Computed values

[r2SCAN meta-GGA] trigonal Al3Ca3SbSi2O14 [P321], neutral Al monovacancy (V_Al), Al-rich: formation energy E_f = 13.30 eV
[r²SCAN with HSE06 band edges] MgZrN2 [I41/amd], S on N's site, in the growth that favours it most: formation energy with the Fermi level at midgap = 1.34 eV